Mg5In6Sn (011) surface [Immm], terminated by a half layer of Sn, with In beneath by r²SCAN → surface energy γ 0.56 J/m^2
Ca5Ge3 (112) surface [I4/mcm], terminated by a half layer of Ca, with Ca beneath by r²SCAN → surface energy γ 0.76 J/m^2
SrMgAu (101) surface [Pnma], SrAu-terminated, with Sr beneath by r²SCAN → surface energy γ 0.58 J/m^2
NaNd2IrO6 [P21/c], (010) surface, ending in O over O by r²SCAN → surface energy γ 1.35 J/m^2
Zn2Sn2Sb3P (001) surface [C2], terminated by a half layer of Sb, with Zn beneath by r2SCAN+rVV10 → surface energy γ 0.66 J/m^2
Pt2PdAl (001) surface [Fmmm], terminated by a half layer of PtPd, with PtAl beneath by r²SCAN → surface energy γ 2.15 J/m^2
Zr3RuO (021) surface [Cmcm], terminated by a half layer of O, with Zr beneath by r²SCAN → surface energy γ 2.00 J/m^2
NbSi (001) surface [Cmcm], NbSi-terminated, with NbSi beneath by r²SCAN → surface energy γ 1.98 J/m^2